Computed values

ReCl2Br2 (space group Immm, #71), neutral chlorine on the bromine site (site 1 of 2), 30-atom cell, from the pure elements | rVV10 | formation energy E_f -0.24 eV